Computed values

formula	system	theory	remark	depth of the incident particle at 437.8 fs [angstrom]
α-cristobalite SiO2(101) bearing 4.9 single silanols per nm² plus 2.5 added HCl per nm²	one impact of a neutral 50 eV Ar atom, incident along the normal, on a line that passes 1.64 Å from O 0.3 Å below the top and 1.97 Å from H at the top, slab at 0 K, depths below the host's highest atom, negative above it	r²SCAN molecular dynamics	one trajectory, not a mean	3.82